{"formula": "β-MoGe2", "sg": "I4/mmm", "case": "+3% uniaxial strain along [100]", "observed": "unstrained MoGe2 (β, I4/mmm): a = 3.313, c = 8.195 Å (X-ray diffraction); unstrained MoGe2 (β, MoSi2 type, I4/mmm): density = 8.91 g/cm³ (X-ray)", "xc": "r²SCAN", "lattice constant c [angstrom]": 8.156, "ρ_calc [g/cm^3]": 8.718, "average distance from each atom to its closest neighbor [angstrom]": 2.663, "smallest first-neighbour distance of molybdenum [angstrom]": 2.716, "first-shell Mo bond distance (max.) [angstrom]": 2.759, "average transverse strain [%]": -0.600}
{"formula": "MnSn2", "sg": "I4/mmm", "xc": "PBEsol", "remark": "not the ground state", "magnetic moment per atom [μ_B/atom]": 1.12}